First-principles data

According to vdW-DF-C09, RbMgAuS2 (space group Cmme) has a ΔHf of -1.17 eV/atom.
At the LDA level, Al5PSb4 (space group R3m) (remark: doubtful: it includes the strain energy of another functional's geometry) shows a ΔHf of -0.18 eV/atom.
At the GAM level, tetragonal TaPb₂CGe₂ (space group #119) shows a ΔHf of 1.28 eV/atom.
At the PBEsol level, tetragonal Na₂GaAlO₄ (space group #82) shows a ΔHf of -2.24 eV/atom.
According to HSE06, orthorhombic HfWGa (space group #74) has a ΔHf of -0.26 eV/atom.
According to AM05, W2TiCr3 (space group Amm2) (remark: doubtful: it includes the strain energy of another functional's geometry) has a ΔHf of 0.02 eV/atom.
At the optB88-vdW level, Sr2SeI2 (space group P-3m1) shows a ΔHf of -2.17 eV/atom.
At the BLYP level, Cs2TeBr3Cl3 (space group Cm) shows a ΔHf of -1.25 eV/atom.
According to PBEsol, Zr3Pd2PtZn3In3 (space group Imm2) has a ΔHf of -0.52 eV/atom.
At the HSE06 level, tetragonal Hf₃TaC₄ (space group #123) shows a ΔHf of -1.00 eV/atom.
According to r²SCAN, orthorhombic Co₅As (space group #65) (remark: doubtful: it relaxed to a cell whose proportions differ from the given one's by over 8%) has a ΔHf of 0.07 eV/atom.
At the HSE06 level, tetragonal Zr₃CoZn₂ (space group #123) (remark: not the ground state; doubtful) shows a ΔHf of -0.16 eV/atom.
At the r²SCAN level, trigonal InSiO₃ (space group #162) shows a ΔHf of -2.14 eV/atom.
At the PBEsol level, tetragonal Au₂ZnSiS₄ (space group #82) shows a ΔHf of -0.36 eV/atom.
At the mBEEF level, tetragonal CaZn₄Si₃ (space group #123) (remark: doubtful: it includes the strain energy of another functional's geometry) shows a ΔHf of -0.09 eV/atom.
According to LDA, rhombohedral PbBi₂S₄ (space group #166) has a ΔHf of -0.49 eV/atom.